When Ga₂Al₅Sb₇ (R3m) (+2% biaxial strain in the (0001) plane, other dimensions held) is calculated with DFT-r2SCAN, the directionally averaged hole effective mass (harmonic mean) is 0.142 m0, the E_strained − E_unstrained is 9.565 meV/atom and the average in-plane stress (tensile positive) is 2.515 GPa.
When KO (Cmce) (+0.75% uniaxial strain along [100]) is calculated with mBJ, the effective mass of electrons is 1.30 m0.
When a nanosheet of Sn₄Se₃Te (+2.25% biaxial strain in its plane) is calculated with DFT (LDA), the effective mass of electrons is 0.19 m0.
When Nb₂Co₂GeSi (Pmc2₁) is calculated with PET-OMat-S (machine-learned potential), the K0 is 202 GPa.
When Ga3Al3Sb2PAs3 (Cm) is calculated with DFT-HSE06, the calculated band gap is 1.5 eV.
When PbZn₇O₈ (P3m1) (+4.5% biaxial strain in the (0001) plane) is calculated with DFT-r2SCAN, the out-of-plane strain ε⊥ for the (0001) orientation is -4.170 %.
We ran DFT (LDA) on PSeCl (P2₁/m) and found that its effective mass of electrons is 0.41 m0.
We ran DFT-r2SCAN on K₄Au₂PBi (Amm2) (+1% uniaxial strain along [100]) and found that its E_strained − E_unstrained is 0.105 meV/atom and its σ (uniaxial, tension positive) is 0.120 GPa.
When stannite-type Cu₂MnSnS₄ (+1% uniaxial strain along [001]) is calculated with MACE-MPA-0 (machine-learned potential), the mean atomic volume is 21 Å³/atom.
When Ti₃Mo₅ (P4/mmm) (-1.2% biaxial strain in the (110) plane) is calculated with r2SCAN+SOC, the mean atomic volume is 16 Å³/atom.
When LiS (Fm3̄m) is calculated with WC, the near-Fermi-level density of states (DOS, window half-width ≈ 0.2 eV) is 0.917 states/eV per atom and the average electron speed at the Fermi level is 4.375 10⁵ m/s.
When C₂₀F₁₄N₄ (P1̄) (at 3 GPa) is calculated with rVV10, the mean atomic volume is 11 Å³/atom.
When NiNb₄ (C2/m) is calculated with DFT-PBEsol, the mean atomic volume is 16 Å³/atom.
When Pb₇SSe₄Te₂ (R3̄m) is calculated with DFT-HSE06, the calculated band gap is 0.9 eV.
We ran r2SCAN+rVV10 on C₃H₃BrN₂S₃ (P2₁/m) (remark: doubtful) and found that its effective mass of electrons is 3.42 m0.
We ran optB88-vdW on Zr₄MoN₅ (R3̄m) and found that its near-Fermi-level density of states (DOS, window half-width ≈ 0.2 eV) is 0.470 states/eV per atom.
We ran DFT-PBEsol on NiSeO3 (Pnma) (-4.5% biaxial strain in the (001) plane, other dimensions held) (remark: not the ground state) and found that its magnetic moment per atom is 0.4 μ_B/atom.
We ran DFT-r2SCAN on V2Pt3 (Immm) (-1.5% biaxial strain in the (100) plane) and found that its mean atomic volume is 14 Å³/atom.
When Al₂Ga₂N₂PAs (Cm) is calculated with DFT-r2SCAN, the mean atomic volume is 16 Å³/atom.
When Sc₂In₃Ga₂N₇ (I4mm) (at 4 GPa) is calculated with DFT-r2SCAN, the (V − V0)/V0 is -1.907 %.
When CsMg4SbAs2 (P4/mmm) is calculated with DFT (LDA), the directionally averaged hole effective mass (harmonic mean) is 0.456 m0.
When MgHg₄Se₂Te₃ (R3m) is calculated with MACE-MPA-0 (machine-learned potential), the elastic stiffness coefficient c44 is 11.66 GPa, the νH is 0.333, the longitudinal acoustic velocity (polycrystalline average) is 2.894 km/s, the shear sound speed (polycrystalline) is 1.449 km/s and the Debye temperature derived from elastic moduli is 149.1 K.
We ran DFT-HSE06 on LaAgW₂O₈ (I4̄) (+1.5% uniaxial strain along [110]) and found that its mean atomic volume is 14 Å³/atom.
When Mo₂CrRuN₄ (P3m1) (P3m1 order with 4% unlike pairs) is calculated with optB86b-vdW (remark: doubtful: it includes the strain energy of another functional's geometry), the energy relative to the P3̄m1 ordering with 18% unlike pairs is 20.60 meV/atom.